HSE run on m-HfO₂, defect pair of Ba at the Hf position and an interstitial H atom, in its lowest form at each charge (remark: not checked against measurements) finished: (-1/-3) charge transition level above the VBM = 4.37 eV, dε(-1/-3)/dP, referenced to the VBM = 3 meV/GPa, d(E_C − E_T)/dp, -1/-3 level = -3 meV/GPa
HISS run on 3C-SiC (F-43m), vacancy of C, net spin 1 μB at charge +1 and 0 μB at charge 0 (remark: this method missed its lab check) finished: (+1/0) charge transition level above the VBM = 2.18 eV, (+1/0) charge transition level below the CBM = 0.57 eV